| formula | space group | theory | Se-p fraction of N(EF) [%] |
|---|---|---|---|
| rhombohedral Na₃Ni₄Se₈ | R3̄m | r²SCAN+rVV10 | 67 |
| tetragonal RbMnSe₂ | I4̄m2 | DFT-r2SCAN | 76 |
| trigonal Hg₂MnPt₃Se₆ | P3̄m1 | DFT-r2SCAN | 46 |
| spinel trinickel tetraselenide | - | r²SCAN+rVV10 | 49 |
| rhombohedral RhZr₂Se₆ | R3̄ | DFT-r2SCAN | 68 |
| spinel CuCo2Se4 | Fd-3m | r²SCAN+rVV10 | 56 |
| monoclinic CoPt₄SnSe₁₂ | C2/m | r²SCAN+rVV10 | 82 |
| hexagonal KBaNb₂Se₆ | P6̄m2 | r²SCAN+rVV10 | 66 |